O6Sr3W (space group C2/m, #12) by LMBJ => orientationally averaged effective hole mass (harmonic average) 2.829 m0
C8H10P2 (space group P2_1/c, #14) by r2SCAN+D3(BJ) => distance from hydrogen to the closest atom in its first coordination shell 1.092 Å, maximum distance from H to its first-shell neighbors 1.102 Å
V2MoO8 (space group C2/m), at 8 GPa by r2SCAN+SOC (remark: doubtful: the gap is so narrow that the bands may be crossed or inverted) => theoretical band gap E_g 0.09 eV
AgCu4Nb (space group F-43m, #216) by DFT (r2SCAN) => density of states within about 0.2 eV of the Fermi energy 0.469 states/eV per atom, shear modulus (VRH average) 75.82 GPa, VRH-averaged elastic modulus E 198.0 GPa, elastic modulus C11 253.5 GPa, elastic modulus C12 127.8 GPa, elastic modulus C44 85.92 GPa
BCuHgSe4Zn (space group I-4, #82), +1% [100] uniaxial strain by DFT (r2SCAN) => average volume per atom 21.0 Å³ per atom
Ba3Au2Zn2P4 (space group P-3m1), at 8 GPa by HSE03 => theoretical band gap E_g 0.00 eV
MgNbO6Sr2 (space group C2/m, #12), (001) biaxial strain, ε = +1.5% by vdW-DF-cx => density of states within about 0.2 eV of the Fermi energy 0.627 states/eV per atom
Ag2RaSe4Si (space group I222, #23) by mBEEF => CBM effective mass 0.24 m0
BaCo2O5Y (space group P4/mmm, #123), nonmagnetic calculation by r2SCAN+rVV10 => density of states within about 0.2 eV of the Fermi energy 0.639 states/eV per atom
SiV6W (space group Pm-3, #200) by HSEsol => theoretical band gap E_g 0.00 eV
Cu2Rh7Sr3 (space group R-3m, #166), at 5 GPa by DFT (PBEsol) => density of states within about 0.4 eV of the Fermi energy 1.130 states/eV per atom
Cs2F6Ir (space group Fm-3m, #225) by vdW-DF-C09 => density of states within about 0.2 eV of the Fermi energy 0.913 states/eV per atom, DOS spin polarization near E_F -97.69 %, maximum local spin moment 0.667 Bohr magnetons
In2Ga2AsSb3 (space group R-3m), -1.5% uniaxial strain along [0001] by DFT (r2SCAN) => lattice parameter along the a axis 4.093 Å, unit-cell parameter c 40.62 Å, density 6.841 g/cm^3, mean distance to the closest neighbouring atom 2.833 Å, distance from indium to the closest atom in its first coordination shell 2.831 Å, maximum distance from In to its first-shell neighbors 3.091 Å
Sc3Ga2Al2N7 (space group R3m) by DFT (r2SCAN) => orientationally averaged effective hole mass (harmonic average) 0.609 m0
Nb6FeSb2 (space group P-62m) by HISS (remark: without LO-TO splitting) => top zone-centre optical mode 267 cm^-1
CoFeGaRu (space group F-43m, #216) by DFT (r2SCAN) => lattice parameter along the a axis 5.844 Å, density 9.503 g/cm^3, mean distance to the closest neighbouring atom 2.531 Å
CGa4I6O (space group R3m, #160), at 1 GPa by HSE06+D3 => lattice parameter along the a axis 13.10 Å, unit-cell parameter c 8.051 Å, density 4.447 g/cm^3, mean distance to the closest neighbouring atom 2.262 Å, average I-site bond length (first coordination sphere) 2.548 Å
InS, isolated sheet by SevenNet-l3i5 (machine-learned potential) (remark: without LO-TO splitting) => top zone-centre optical mode 260 cm^-1
C18H10S4 (space group P-1, #2), at 8 GPa by SCC-DFTB+LJ (tight binding) (remark: doubtful) => orientationally averaged effective hole mass (harmonic average) 1.227 m0
Au3In2 (space group P-3m1) by MACE-MPA-0 (machine-learned potential) => E_form -0.17 eV/atom
GeInP (space group Cm, #8) by AM05 (remark: doubtful: it includes the strain energy of another functional's geometry) => E_form 0.12 eV/atom
1T-PdSe2 (space group P-3m1, #164) by BLYP (remark: doubtful: it includes the strain energy of another functional's geometry) => E_form -0.11 eV/atom
Al2Te5 (space group C2/m, #12), at the lattice parameters of Tl2Te5 by BLYP => density of states within about 0.2 eV of the Fermi energy 0.507 states/eV per atom
KPb2RbSb2 (space group P3m1, #156) by M06-SX => theoretical band gap E_g 0.61 eV
Ag3BrI2 (space group Imm2, #44) by PET-OMAD-S (machine-learned potential) (remark: without LO-TO splitting) => top zone-centre optical mode 132 cm^-1
C6H4ClNO (space group P2_1, #4) by r2SCAN+D4 => average volume per atom 11.6 Å³ per atom
Hg2S3TeZn2 (space group Cm, #8) by HSE12s => absorption edge at α = 10 μm⁻¹ 2.631 eV, reflectance (589 nm) 23.52 %, index of refraction n for 589 nm light 2.850, extinction coefficient at 589 nm 0.288, index of refraction n for 193 nm light 2.557, extinction coefficient at 193 nm 1.815
Fe2Se3 (space group R-3, #148) by PET-OMat-S (machine-learned potential) => E_form -0.21 eV/atom
Mn4Pd8MgZnBi2 (space group C2/m) by DFT (r2SCAN) => density of states within about 0.4 eV of the Fermi energy 0.357 states/eV per atom, DOS spin polarization near E_F -8.18 %, shear modulus (VRH average) 28.37 GPa, VRH-averaged elastic modulus E 78.55 GPa, maximum local spin moment 4.292 Bohr magnetons, polycrystalline Poisson's ratio ν (Hill average) 0.385
Cu6Pd2Ru (space group Immm, #71) by GAM (remark: doubtful) => density of states within about 0.2 eV of the Fermi energy 0.541 states/eV per atom
PdSn4 (space group Ccce, #68), +3% [100] uniaxial strain, lateral dimensions fixed by DFT (r2SCAN) => mean distance to the closest neighbouring atom 2.830 Å, distance from palladium to the closest atom in its first coordination shell 2.830 Å, maximum distance from Pd to its first-shell neighbors 2.835 Å
AsKNaRb (space group P6_3mc, #186) by hybrid DFT (HSE06) => absorption edge at α = 10 μm⁻¹ 2.019 eV, reflectance (589 nm) 30.23 %, index of refraction n for 589 nm light 3.300, extinction coefficient at 589 nm 0.657, index of refraction n for 193 nm light 0.724, extinction coefficient at 193 nm 0.947